First-principles data

According to DFT (r2SCAN), tetragonal As1 Ba1 F1 Mg1 in #129 has an electron effective mass of 0.49 m_e. At the r2SCAN+rVV10 level, monoclinic C20H14O2S2 in #15 shows an electron effective mass of 9.60 m_e.